{"formula": "NiSc", "case": "film with its surfaces parallel to the (110) planes, ~9 Å thick, outermost Ni replaced by Cu", "xc": "BEEF-vdW", "work function [eV]": 3.57}
{"formula": "Ge11Si", "sg": "R3", "case": "neutral germanium vacancy defect (Vac_Ge) (site 6 of 7), 48-atom simulation cell, Si-rich chemical potentials", "xc": "HSE06", "remark": "doubtful: it includes the strain energy of another functional's geometry", "defect formation energy [eV]": 3.26}
{"formula": "BiSb2ScTe6", "sg": "Cm", "case": "neutral antimony vacancy defect (Vac_Sb) (site 2 of 2), 30-atom simulation cell, with respect to the elemental phases", "xc": "PET-OMat-S+D3(BJ) (machine-learned potential)", "defect formation energy [eV]": 1.43}
{"formula": "O8TiZr3", "sg": "P-43m", "case": "bismuth incorporated on the titanium sublattice (Bi_Ti), 1 of 4 replaced", "xc": "LDA", "net spin moment of the cell [μB]": 0.999, "largest spin moment on one atom [μB]": 0.195}